DFT results

With evGW0, we obtain for alpha-Na$_{2}$MoO$_{4}$ a calculated band gap of 7.8 eV. Experimentally, it has an optical gap of 4.57 eV (absorption edge from [F(R)hv]^2 plot, UV-Vis diffuse reflectance).
With HSE06, we obtain for ZnTiSb$_{2}$O$_{6}$ (No. 146) a calculated band gap of 3.4 eV.
Calculations on Al$_{3}$AsTe$_{3}$ (No. 8) with HSE06+D3 yield a calculated band gap of 1.2 eV.
With HSE06, we obtain for cubic Na$_{3}$SbS$_{4}$ a calculated band gap of 3.1 eV.
With G0W0 with spin-orbit coupling, we obtain for RbBiCl$_{4}$ (No. 13) a calculated band gap of 5.0 eV.
Calculations on BiGaO$_{3}$ (No. 148) with r²SCAN+rVV10 yield a calculated band gap of 3.4 eV.
With HSE06, we obtain for geikielite (MgTiO3) (R-3) a calculated band gap of 5.3 eV. As measured, MgTiO3 (R-3) has a band gap of 3.7 eV (geikielite).
Calculations on ZnThN$_{2}$ (No. 166) with HSE06+D3 yield a calculated band gap of 3.0 eV.
With HSE06, we obtain for BiSb3Se6 (Pmc21) a calculated band gap of 1.4 eV.
With r2SCAN, we obtain for Tb$_{3}$Ni$_{4}$Cd$_{2}$ (No. 38) (remark: 4f levels left out) a calculated band gap of 0.0 eV.
Calculations on NiAs-type MgTe with HSE06 yield a calculated band gap of 1.5 eV. Measurements on MgTe (phase not stated) find a band gap of 3.49 eV.
With r2SCAN, we obtain for Ga3TiHfSb (Cmcm) a calculated band gap of 0.0 eV.